C6H8O2 [C2/c, no. 15], at 8 GPa
functional: r²SCAN+D3(BJ)
calculated bandgap: 2.23 eV

Sc6In2ON [P4/mmm]
functional: r2SCAN
electronic DOS in a window of about ±0.2 eV centered on the Fermi energy: 0.563 states/eV per atom
Voigt–Reuss–Hill shear modulus: 80.55 GPa
Young's modulus (Voigt–Reuss–Hill average): 193.9 GPa
elastic constant C11: 212.5 GPa
elastic constant C12: 57.33 GPa
elastic constant C13: 57.59 GPa

AgCu3S2 [R-3m], on the lattice of NaCu3S2
functional: PBEsol
electronic DOS in a window of about ±0.2 eV centered on the Fermi energy: 0.098 states/eV per atom

Rb4NaInLi2Te4 [I-42m, no. 121]
functional: HSE06
enthalpy of formation: -0.97 eV per atom